First-principles data

Calculations on 2H-MoSe2:Tc (P63/mmc, [Tc] = 6.7×10²⁰ cm⁻³, 4.17% of Mo sites) (bulk layered crystal, periodic array of neutral dopants, at the undoped r2SCAN+rVV10 lattice, lowest competing form, site symmetry -6m2) with r²SCAN+rVV10 (remark: not checked against measurements) yield an energy relative to the preferred form with site symmetry mm2 of 0.06 eV, a mean nearest-neighbor distance of Tc of 2.506 Å, a displacement of Tc from the lattice site of 0.00 Å and a magnetic moment per dopant of 0.81 μB.